Computed values

Formula & Functional & Remark & Result \\
\hline
system of one Br atom and an unsupported graphene layer with one vacant C site & RPBE-D3(0) on r2SCAN+rVV10 geometries & r2SCAN+rVV10 missed the one such barrier measured; the atom probably desorbs more easily than it passes; partly strain, at r2SCAN+rVV10's lattice constant & barrier to pass through the sheet from where it lands 6.01 eV \\
single Mg atom on free-standing ML 1H-NbS$_2$ with one empty S column & rev-vdW-DF2 & not checked against measurements & barrier to pass through the sheet from where it lands 1.95 eV \\
one Sr atom on a free-standing trigonal-prismatic (1H) WS$_2$ monolayer missing one S atom from its upper face & rev-vdW-DF2 on r2SCAN+rVV10 geometries & not checked against measurements; assumes that the spin changes freely & barrier to pass through the sheet from where it lands (from above) 9.92 eV; barrier to pass through the sheet from where it lands (from below) 8.53 eV \\
single Y atom on free-standing ML 1H-NbS$_2$ with one empty S column & RPBE on rev-vdW-DF2 geometries & not checked against measurements & barrier to pass through the sheet from where it lands 1.80 eV \\
lone magnesium atom on a free-standing one-layer GaSe membrane with one missing Se atom in the top face & r2SCAN+rVV10 & not checked against measurements; a trap on the path costs more to leave; from below, a trap on the path costs more to leave; leaving the opening costs more & barrier to pass through the sheet from where it lands (from above) 0.71 eV; barrier to pass through the sheet from where it lands (from below) 0.52 eV \\
Sc (single atom) / free-standing 1L h-BN with divacancy & HSE06+rVV10 on r2SCAN+rVV10 geometries & not checked against measurements; leaving the opening costs more & barrier to pass through the sheet from where it lands 0.87 eV \\
single tin adatom on suspended monolayer PtS$_2$ (1T polytype) without defects & HSE06+rVV10 on r2SCAN+rVV10 geometries & not checked against measurements; a trap on the path costs more to leave & barrier to pass through the sheet from where it lands 2.56 eV \\
single gold adatom on suspended monolayer PtS$_2$ (1T polytype) without defects & r2SCAN+rVV10 & not checked against measurements & barrier to pass through the sheet from where it lands 2.56 eV \\
one palladium atom on an unsupported, defect-free monolayer of 1H-NbS$_2$ & r2SCAN+rVV10 on rev-vdW-DF2 geometries & not checked against measurements; noisy, as this method makes the sheet falsely magnetic & barrier to pass through the sheet from where it lands 3.29 eV \\
single Zn adatom on a free-standing pristine GaSe monolayer & RPBE on r2SCAN+rVV10 geometries & not checked against measurements & barrier to pass through the sheet from where it lands 2.43 eV \\
single yttrium adatom on suspended monolayer HfSe$_2$ (1T polytype) without defects & r2SCAN+rVV10 & not checked against measurements; may not be converged; assumes that the spin changes freely & barrier to pass through the sheet from where it lands 2.87 eV \\
one Pb atom on free-standing graphene with a divacancy whose 4 rim atoms are each terminated by one H & HSE06+rVV10 on r2SCAN+rVV10 geometries & not checked against measurements & barrier to pass through the sheet from where it lands 4.01 eV; barrier to pass through the sheet from its deepest site 4.02 eV \\
lone Ag atom on substrate-free pristine single-layer graphene & r2SCAN+rVV10 & not checked against measurements & barrier to pass through the sheet from where it lands 11.24 eV \\
one Mn atom on suspended single-layer 1H-WSe$_2$ with two adjacent Se2 double vacancies, each an empty column & rev-vdW-DF2 on r2SCAN+rVV10 geometries & not checked against measurements; assumes that the spin changes freely; leaving the opening costs more & barrier to pass through the sheet from where it lands 1.02 eV; barrier to pass through the sheet from its deepest site 0.75 eV \\
one Co adatom on freestanding perfect h-BN monolayer with the in-plane lattice expanded by 2% biaxially & RPBE on r2SCAN+rVV10 geometries & not checked against measurements; assumes that the spin changes freely & barrier to pass through the sheet from where it lands 4.82 eV \\
one Sc atom on an ideal, vacancy-free hexagonal bilayer SiO$_2$ film (free-standing) & r2SCAN+rVV10 & not checked against measurements; assumes that the spin changes freely & barrier to pass through the sheet from where it lands 1.14 eV \\
Al adatom on free-standing O-doped 1H-WSe$_2$ monolayer (one upper-face Se replaced by O) & RPBE on r2SCAN+rVV10 geometries & not checked against measurements & barrier to pass through the sheet from where it lands (from above) 3.16 eV; barrier to pass through the sheet from where it lands (from below) 2.55 eV \\
lone rhodium atom on a free-standing one-layer InSe membrane with one missing Se atom in the top face & RPBE on r2SCAN+rVV10 geometries & not checked against measurements; a trap on the path costs more to leave; from below, a trap on the path costs more to leave & barrier to pass through the sheet from where it lands (from above) 0.92 eV; barrier to pass through the sheet from where it lands (from below) 0.11 eV \\
one K atom adsorbed on freestanding graphene with an SW defect & HSE06+rVV10 on r2SCAN+rVV10 geometries & not checked against measurements & barrier to pass through the sheet from where it lands 12.35 eV \\
one Fe atom on a free-standing trigonal-prismatic (1H) WS$_2$ monolayer missing one S atom from its upper face & r2SCAN+rVV10 & not checked against measurements & barrier to pass through the sheet from where it lands (from above) 4.18 eV; barrier to pass through the sheet from where it lands (from below) 2.41 eV \\
single rhodium adatom on suspended monolayer SnS$_2$ (1T polytype) without defects & rev-vdW-DF2 on r2SCAN+rVV10 geometries & not checked against measurements & barrier to pass through the sheet from where it lands 1.97 eV \\
Ru adatom on free-standing 1H-WSe$_2$ monolayer with a WSe_3 vacancy cut from the upper face, one W removed with three of its Se neighbours & RPBE on r2SCAN+rVV10 geometries & not checked against measurements; assumes that the spin changes freely; leaving the opening costs more & barrier to pass through the sheet from where it lands (from above) 1.34 eV; barrier to pass through the sheet from where it lands (from below) 1.33 eV \\
single Ni atom on freestanding 1T-TiS$_2$ monolayer with one S vacancy in the top S layer & rev-vdW-DF2 on r2SCAN+rVV10 geometries & not checked against measurements & barrier to pass through the sheet from where it lands (from above) 1.15 eV; barrier to pass through the sheet from where it lands (from below) 1.66 eV \\
W adatom on freestanding h-BN (monolayer) with a four-atom pore, made by removing one N and its three neighbours, with all 6 rim atoms replaced by O & HSE06+rVV10 on r2SCAN+rVV10 geometries & not checked against measurements; assumes that the spin changes freely & barrier to pass through the sheet from where it lands 1.31 eV \\